GaAl2As3 [Imm2], at 3 GPa / DFT-PBEsol / lowest optical phonon at the zone centre (negative if imaginary) 76.27 cm⁻¹ / mean lattice thermal conductivity at 300 K 40.63 W/(m K) / mean lattice thermal conductivity at 300 K with a single isotope of each element 41.04 W/(m K)
InGa₂AlO₆ [R-3], +1.5% biaxial strain in the (0001) plane / PBEsol+D3(BJ) / calculated band gap 2.37 eV
NiAl4 [R-3m] / DFT-PBEsol / resistivity times mean free path, ρλ (along c) 7.306 10⁻¹⁶ Ω m²
Eu₂Au₄ZnGaIn₂ [C222] / HISS / net moment 1.43 μB/atom
Be3N2 [P63/mmc], -1.2% biaxial strain in the (0001) plane / TM / energy relative to the unstrained cell 3.879 meV/atom / mean in-plane stress, positive in tension -7.523 GPa
RbCdCl3 [P63/mmc], -0.75% biaxial strain in the (10-10) plane / DFT-HSE06 / lowest optical phonon at the zone centre (negative if imaginary) -26.09 cm⁻¹
Sr3ZnO4 [Cmmm] / DFT-r2SCAN / density 5.211 g/cm³ / mean distance to the nearest neighbour 2.372 Å / lattice constant a 6.963 Å / lattice constant b 10.47 Å / lattice constant c 3.429 Å / mean distance from the Sr site to its 6 nearest neighbours 2.532 Å
CuAuC₈N₆ [Cm] / DFT (LDA) (remark: doubtful) / hole mass (harmonic mean over directions) 2.436 m_e
SnGeS4 [Pc] / r2SCAN+D3(BJ)-ATM / volume 25.3 Å³/atom
HfZrS₄ [P2/m], -1% uniaxial strain along [010] / HSE06+D3 / calculated smallest direct gap 1.777 eV / energy relative to the unstrained cell 1.058 meV/atom / uniaxial stress, positive in tension -1.383 GPa
Mg₂ZrTaN₄ [P2/m] / DFT-r2SCAN / density 7.190 g/cm³ / mean distance to the nearest neighbour 2.183 Å / lattice constant a 5.427 Å / lattice constant b 3.123 Å / lattice constant c 5.439 Å / β of the conventional cell 109.3 °
GeSi₇ [Cm] / DFT-PBEsol / volume 20.4 Å³/atom